DFT results

| compound | space group | functional | energy of mixing from SiO2 and GeO2 in the C2/c structure [meV/atom] |
|---|---|---|---|
| Si5Ge3O16 | P1 | r2SCAN | 7.524 |